amorphous SiO2 between TiN(001) electrodes with 1.7 more O per nm², Ti atom (bonded to 4 N at 1.94 to 2.14 Å and 1 O at 2.23 Å; 2.8 Å from the defect's centre; in the electrode's outer plane) at Al on N's site (2.0 Å into the amorphous SiO2 from the electrode's outer plane) in a stack by LAK ΔSCF on r2SCAN geometries (remark: atoms' shifts narrowly missed their lab check; one small model of the interface; atoms move off their sites) → Ti 2p chemical shift relative to the same atom in the absence of the defect -0.95 eV